DFT-r2SCAN predicts that HeK4ZnAs2 (R-3m) has a formation energy of -0.50 eV atom⁻¹.
r2SCAN+rVV10 predicts that CuAgSe (C2/m, no. 12) has a formation energy of -0.12 eV atom⁻¹.
DFT-HSE06 predicts that Li2SrP4O12 (P1) has a formation energy of -2.47 eV atom⁻¹.
HSEsol gives AlInCdTe$_4$ (I$\bar{4}$, no. 82) a formation energy of -0.52 eV atom⁻¹.